{"formula": "titanium selenide (Ti3Se5)", "sg": "P-1", "case": "I at the Se position (I_Se) (site 3 of 5), 1 out of 20", "xc": "PET-OMat-S (machine-learned potential)", "substitution energy [eV]": 0.83}
{"formula": "La2Pd4ZnAl3 intermetallic", "sg": "C222", "case": "Tl at the Al position (Tl_Al) (4-fold site), 1 out of 9", "xc": "r²SCAN", "substitution energy [eV]": 0.75}
{"formula": "lanthanum yttrium zirconium oxide (La2Y2Zr3O12)", "sg": "R-3", "case": "Sc at the La position (Sc_La), 1 out of 4", "xc": "PET-MAD-S 1.6 (machine-learned potential)", "substitution energy [eV]": 0.46}
{"formula": "Ga2NiCo2IrMn2", "sg": "P-4m2", "case": "Fe at the Co position (Fe_Co) (site 1 of 2), 1 out of 8", "xc": "r2SCAN+rVV10", "substitution energy [eV]": 0.82}
{"formula": "hafnium titanium nitride (Hf3TiN4)", "sg": "P4/mmm", "case": "C at the N position (C_N) (next to 2 Hf and 4 Ti), 1 out of 16", "xc": "HSE", "substitution energy [eV]": 0.90}
{"formula": "yttrium scandium oxide (YScO2)", "sg": "R-3m", "case": "Bi at the Sc position (Bi_Sc), 1 out of 7", "xc": "GGA-PBEsol", "remark": "doubtful", "substitution energy [eV]": 1.33}
{"formula": "perovskite GaYO3", "case": "Ge at the O position (Ge_O) (4-fold site), 1 out of 24", "xc": "SCAN+rVV10", "remark": "doubtful: it includes the strain energy of another functional's geometry", "substitution energy [eV]": 10.56}
{"formula": "SbS2", "case": "Te at the S position (Te_S) (next to 1 Sb) in a sheet, 1 out of 20", "xc": "BLYP+D3", "remark": "doubtful: it includes the strain energy of another functional's geometry", "substitution energy [eV]": 0.79}
{"formula": "Hg3CdSeTe3", "sg": "Amm2", "case": "In at the Hg position (In_Hg) (next to 1 Se and 3 Te), 1 out of 12", "xc": "r2SCAN+SOC", "remark": "doubtful: it includes the strain energy of another functional's geometry", "substitution energy [eV]": -0.10}
{"formula": "MnSr2S2F2", "sg": "P-4m2", "case": "Cr at the Mn position (Cr_Mn), 1 out of 4", "xc": "GGA-PBEsol", "substitution energy [eV]": 0.85}
{"formula": "CaY2Al9 intermetallic", "sg": "R-3m", "case": "Lu at the Y position (Lu_Y), 1 out of 8", "xc": "r2SCAN+SOC", "substitution energy [eV]": 0.17}
{"formula": "hexagonal WC", "sg": "P-6m2", "case": "La substituting for W, 1 in 18", "xc": "r²SCAN", "remark": "doubtful", "substitution energy [eV]": 7.02}
{"formula": "Mn2SnS4", "sg": "Cmmm", "case": "P substituting for S (5-fold site), 1 in 16", "xc": "GGA-PBEsol", "substitution energy [eV]": 1.50}
{"formula": "fluorite-type CoSi2", "sg": "Fm-3m", "case": "As substituting for Co, 1 in 8", "xc": "MACE-MPA-0 (machine-learned potential)", "substitution energy [eV]": 3.64}
{"formula": "Mg2SiO4", "sg": "P-3m1", "case": "In at the Si position (In_Si), 1 out of 6", "xc": "r²SCAN", "substitution energy [eV]": 7.74}
{"formula": "YScPt2 intermetallic", "sg": "P21/m", "case": "Pd at the Pt position (Pd_Pt) (10-fold site), 1 out of 16", "xc": "r²SCAN", "substitution energy [eV]": 0.81}
{"formula": "YZn6Ga2 intermetallic", "sg": "P4/mmm", "case": "Ca at the Y position (Ca_Y), 1 out of 4", "xc": "r²SCAN", "remark": "doubtful", "substitution energy [eV]": 0.43}
{"formula": "MgLa2Zn4In3 intermetallic", "sg": "C222", "case": "Pb at the In position (Pb_In) (4-fold site), 1 out of 9", "xc": "r²SCAN", "substitution energy [eV]": 0.21}
{"formula": "zirconium aluminum nitride (Zr4AlN3)", "sg": "P63/mmc", "case": "S at the N position (S_N) (site 1 of 2), 1 out of 18", "xc": "HSE", "substitution energy [eV]": 2.16}
{"formula": "Sr3Au2In7 intermetallic", "sg": "C2/m", "case": "Ga at the In position (Ga_In) (7-fold site), 1 out of 21", "xc": "HSE", "substitution energy [eV]": 0.06}
{"formula": "Fe2Pd3Ni3 intermetallic", "sg": "Pmmm", "case": "Pt at the Ni position (Pt_Ni) (site 2 of 3), 1 out of 12", "xc": "r²SCAN", "substitution energy [eV]": -0.30}
{"formula": "MgSc2Ni intermetallic", "sg": "P4/mmm", "case": "Pb at the Mg position (Pb_Mg), 1 out of 8", "xc": "AM05", "remark": "doubtful: it includes the strain energy of another functional's geometry", "substitution energy [eV]": -1.08}
{"formula": "L12 SnNi3", "sg": "Pm-3m", "case": "Zr at the Ni position (Zr_Ni), 1 out of 24", "xc": "GGA-PBEsol", "substitution energy [eV]": 0.27}
{"formula": "BaSr2Pd intermetallic", "sg": "Cmcm", "case": "Na at the Sr position (Na_Sr), 1 out of 12", "xc": "DFT-LDA", "remark": "doubtful: it includes the strain energy of another functional's geometry", "substitution energy [eV]": 0.24}
{"formula": "indium gallium aluminum arsenide (In4GaAlAs6)", "sg": "C222", "case": "Cd at the In position (Cd_In) (site 1 of 2), 1 out of 8", "xc": "r²SCAN", "substitution energy [eV]": 0.96}
{"formula": "Ge2Si5C5", "sg": "P3m1", "case": "Ga at the Si position (Ga_Si) (site 3 of 5), 1 out of 20", "xc": "MACE-MPA-0 (machine-learned potential)", "substitution energy [eV]": -0.39}
{"formula": "Ga5InPAs5", "sg": "P2", "case": "Cd at the Ga position (Cd_Ga) (site 2 of 3), 1 out of 10", "xc": "vdW-DF-C09", "remark": "doubtful: it includes the strain energy of another functional's geometry", "substitution energy [eV]": 1.09}
{"formula": "barium vanadium oxide (BaV3O8)", "sg": "R-3", "case": "Cl at the O position (Cl_O) (3-fold site), 1 out of 24", "xc": "HSE", "substitution energy [eV]": 1.25}
{"formula": "barium platinum arsenide (BaPt2As2)", "sg": "I4/mmm", "case": "Ge at the As position (Ge_As), 1 out of 10", "xc": "GGA-PBEsol", "substitution energy [eV]": 0.10}
{"formula": "φ-Al10Mn3", "case": "Ga at the Al position (Ga_Al) (13-fold site), 1 out of 20", "xc": "GGA-PBEsol", "substitution energy [eV]": 0.22}
{"formula": "YSc4Ir5 intermetallic", "sg": "P4/mmm", "case": "Mg at the Sc position (Mg_Sc) (8-fold site), 1 out of 16", "xc": "GGA-PBEsol", "substitution energy [eV]": 1.22}
{"formula": "HfIrCu4", "sg": "F-43m", "case": "Ta substituting for Hf, 1 in 4", "xc": "r2SCAN+SOC", "substitution energy [eV]": 0.70}